r²SCAN run on LaCoO2Te (space group Pmm2) finished: net magnetic moment = 0.56 μB per atom